Computed values

DFT-r2SCAN gives Sm3Sc3Pd2Au [P-62m] (remark: 4f moments left out) a net magnetic moment of 0.16 μB/atom. DFT-PBE gives the Si–NH–Si dimer bearing HO on the left Si atom and NH2 on the right a strain and crowding energy of -0.06 eV per dimer. DFT-r2SCAN predicts that palmierite-type strontium orthovanadate has a density of 4.48 g/cm³, an energy above competing phases of -101 meV/atom and a cohesive energy of 6.01 eV/atom. DFT-HSE06 gives Bi2HgO6Ti [R3] a calculated band gap of 3.35 eV. r²SCAN+rVV10 gives Li2TiF6 [I4/mmm] a density of 2.44 g/cm³, an energy above competing phases of 222 meV/atom and a cohesive energy of 4.82 eV/atom. DFT-r2SCAN gives HfIrGa [P-62m] a density of 14.64 g/cm³, an energy above competing phases of -69 meV/atom, a cohesive energy of 6.37 eV/atom and a states at Fermi level of 0.31 per eV per atom. DFT-PBEsol gives NiPZr [P-6m2] a formation energy of -1.26 eV/atom. r²SCAN+rVV10 predicts that the (1 0 1) surface of sodium hexachloropalladate(IV) [P21/c] has a semilocal ionisation energy of 7.54 eV and a semilocal electron affinity of 5.70 eV. HSE with spin-orbit coupling, exact exchange interpolated by composition gives InAs subjected to a strain of +0.5% a height of the lowest X or L valley of 1.19 eV. DFT-r2SCAN predicts that a (1 0 1)-oriented AcAlGe surface [Imma] has a work function of 2.26 eV. band alignment in G0W0 (on r²SCAN's bands) gives a (0 1 0)-oriented Li2O6SnTe surface [Pnn2] an ionisation energy by G0W0 of 9.74 eV and an electron affinity by G0W0 at the most stable face of 4.62 eV. DFT-r2SCAN predicts that CaHPO4 [Cc] has a density of 2.95 g/cm³ and a cohesive energy of 5.29 eV/atom. When CaHPO4 (P-1) is measured, the density is 2.89 g/cm³. DFT-r2SCAN predicts that beta-zinc borate phosphate has a net magnetic moment of 0.00 μB/atom. DFT-r2SCAN gives Al3BN3P [P3m1] a formation energy of -1.24 eV/atom. DFT-r2SCAN gives Co2HfSi [Fm-3m] a formation energy of -0.57 eV/atom. learned potential, on a structure that it relaxed and DFT didn't predicts that a (0001)-oriented InPt surface [P6/mmm] has an adsorption energy of COOH by a learned potential, which relaxed the structure of -0.41 eV, an adsorption energy of HCOO by a learned potential, which relaxed the structure of -0.91 eV and an adsorption energy of COOH less that of HCOO by a learned potential, which relaxed the structure of 0.50 eV. PET-MAD corrected by r²SCAN, by classical dynamics predicts that cryolite-type potassium hexafluoroyttrate [P21/c] (remark: an upper limit) has a log10 of F's tracer diffusion coefficient (or its upper limit) at 800 K in the perfect crystal, in dynamics under a potential corrected by DFT of -8.60 cm²/s and a log ionic conductivity of F (or its upper limit) at 800 K in the perfect crystal of -3.76 log₁₀ of S/cm. the study of doping limits (r²SCAN, against HSE06's band edges) gives 3R-copper indium oxide a p-type doping limit above the valence-band top of -0.42 eV. Our DFT code (PBEsol) gives MgO: MgO with 1 C and 2 H added, and 1 Mg removed, in charge state +2, structure 3d355b an energy from the start of -6.48 eV. r²SCAN+rVV10 predicts that MoO6W [P-1] has a density of 6.35 g/cm³, an energy above competing phases of 51 meV/atom and a cohesive energy of 6.10 eV/atom. DFT-r2SCAN gives L10 RhV a net magnetic moment of 0.00 μB/atom. r²SCAN+rVV10 gives AlBe3Ga7I16 [P1] a density-of-states mass of the electrons of 0.65 mₑ, an electron mass in the lightest direction of 0.41 mₑ, an electron mass in the heaviest direction of 1.17 mₑ, an electrons' distance to the next band at their edge of 0.09 eV, a density-of-states mass of the holes of 1.97 mₑ and a hole mass in the lightest direction of 1.03 mₑ. Our DFT code (r²SCAN) gives Si(110) with an overlayer of Al an electron barrier of 0.919 eV. As measured, Al on Si has a Schottky barrier for electrons of 0.68 eV (300 K, n-type). DFT-r2SCAN gives a (0 0 1)-oriented CaFeIrSi2 surface [I-4m2] (a different cut) a surface energy of 1.43 J/m2. DFT-PBE predicts that H3CO–Si–O–Si(CH2)–OH dimers at +1.5% strain has a strain and crowding energy of 0.85 eV per dimer and an ionisation energy of 3.44 eV. r²SCAN+rVV10 gives Cd3Cl8Na2 [R-3m] a density of 3.37 g/cm³, an energy above competing phases of 8 meV/atom and a cohesive energy of 2.93 eV/atom. VASP (PBEsol) gives beryllium-doped BP with a dopant concentration of 10^19 cm⁻³, annealed at 600 °C after growth at 1100 °C, an anion share of 0.5 and a hydrogen partial pressure of 10^−1 bar a log10 of the holes per cm³ of 18.87 and a supersaturation of -0.233 eV. HSE06 defect energies with mass action gives MoS2–WS2 alloy (25% WS2) doped with Ta to 10^20.6 cm⁻³, grown at 1100 °C, anion share 0.6 and a hydrogen partial pressure of 10^−4 bar, with a post-growth anneal at 675 °C (remark: hydrogen from H2 or its compound with the anion, whichever gives it the lower chemical potential) a log10 of the holes per cm³ of 20.60, a log10 of the solubility per cm³ of 20.77 and a supersaturation of -0.128 eV. DFT-r2SCAN predicts that AsPdPt [P-62m] has a formation energy of -0.26 eV/atom. r²SCAN+rVV10 gives AcAs4KRh4 [P4/mmm] a density of 7.93 g/cm³, an energy above competing phases of 50 meV/atom, a cohesive energy of 4.84 eV/atom and a states at Fermi level of 0.51 per eV per atom. DFT-r2SCAN predicts that Ga2Ni2RuZn [Cmmm] has a volume of 12.4 Å³/atom. DFT-r2SCAN gives FMg5NaO5 [P4/mmm] a net magnetic moment of 0.00 μB/atom.